First-principles data

At the r²SCAN+rVV10 level, RbAgRuCl6 (C2) shows a heat of formation of -1.11 eV atom⁻¹. At the DFT-r2SCAN level, KIrIO6 (P312) shows an Ir local moment of 0.44 Bohr magnetons. According to r²SCAN+U, Ba2UO4 (Pbam) has an energy above the convex hull of 0.0 meV per atom and a theoretical density of 7.34 g/cc. At the DFT-r2SCAN level, LiMnSb (P4/nmm) shows an absolute local spin moment on Mn including SOC of 4.23 Bohr magnetons.